Calculated properties

According to HSE06 (relaxed in HSE06), substitutional N at the O site in a-InGaZnO with In:Ga:Zn = 10:1:1 (on a threefold-coordinated O site with In neighbors at 2.09, 2.15 and 2.18 Å in the pristine host) (remark: a learned potential made the glass; not checked against measurements, and a related check on crystals missed; the RPA puts such levels lower in energy; one site in one model) has a trap depth E_c − E_t (+1/-1) of 0.44 eV. According to r²SCAN, an O atom (bonded to 1 In, 1 Ga and 1 Zn; 3.76 Å from the defect) at an O vacancy (charge +2; the missing O was bonded to 2 In, 1 Ga and 1 Zn; nearest metals Zn at 2.0 Å, In at 2.4 Å, Ga at 2.6 Å, In at 2.8 Å and Zn at 3.2 Å) in a-InGaZnO₄ obtained at a quenching rate of 3 K ps⁻¹ (remark: not checked against measurements; a learned potential made the glass; without the cell's charged background, about 0.2 eV higher per unit of positive charge; with the core hole its sign may differ) has an initial-state contribution to the O 1s binding energy shift from the average over O atoms in the defect-free film of 0.15 eV and an initial-state ΔBE(O 1s) vs. the same atom without the defect of 0.36 eV.